gaseous BCl3(OH2), name: aquatrichloroboron; binary-encounter-Bethe (BEB) theory on G0W0 levels//ωB97X-D3(BJ) (remark: not checked against measurements); total electron-impact ionization cross section at 100 eV: 14.1 Å²; total electron-impact ionization cross section at 200 eV: 11.0 Å²; total electron-impact ionization cross section at 500 eV: 6.36 Å²; total electron-impact ionization cross section at 1000 eV: 3.83 Å²
gaseous AlH3, name: aluminium trihydride; binary-encounter-Bethe (BEB) theory on G0W0 levels//ωB97X-D3(BJ) (remark: not checked against measurements); total electron-impact ionization cross section at 100 eV: 4.19 Å²; total electron-impact ionization cross section at 200 eV: 3.00 Å²; total electron-impact ionization cross section at 500 eV: 1.62 Å²; total electron-impact ionization cross section at 1000 eV: 0.950 Å²
gaseous RuO2Br2, name: dibromodioxoruthenium; binary-encounter-Bethe (BEB) theory on G0W0 levels//ωB97X-D3(BJ) (remark: not checked against measurements); total electron-impact ionization cross section at 100 eV: 15.3 Å²; total electron-impact ionization cross section at 200 eV: 12.3 Å²; total electron-impact ionization cross section at 500 eV: 7.32 Å²; total electron-impact ionization cross section at 1000 eV: 4.47 Å²
gaseous BMe3(OMe2), name: (dimethyl ether)trimethylboron; binary-encounter-Bethe (BEB) theory on G0W0 levels//ωB97X-D3(BJ) (remark: not checked against measurements); total electron-impact ionization cross section at 100 eV: 19.7 Å²; total electron-impact ionization cross section at 200 eV: 15.5 Å²; total electron-impact ionization cross section at 500 eV: 9.07 Å²; total electron-impact ionization cross section at 1000 eV: 5.48 Å²
gaseous Lu(OH)3, name: trihydroxolutetium; binary-encounter-Bethe (BEB) theory on G0W0 levels//ωB97X-D3(BJ) (remark: not checked against measurements); total electron-impact ionization cross section at 100 eV: 10.2 Å²; total electron-impact ionization cross section at 200 eV: 9.24 Å²; total electron-impact ionization cross section at 500 eV: 6.42 Å²; total electron-impact ionization cross section at 1000 eV: 4.33 Å²
gaseous BF2I, name: difluoroiodoborane; binary-encounter-Bethe (BEB) theory on G0W0 levels//ωB97X-D3(BJ) (remark: not checked against measurements); total electron-impact ionization cross section at 100 eV: 8.30 Å²; total electron-impact ionization cross section at 200 eV: 6.75 Å²; total electron-impact ionization cross section at 500 eV: 4.09 Å²; total electron-impact ionization cross section at 1000 eV: 2.52 Å²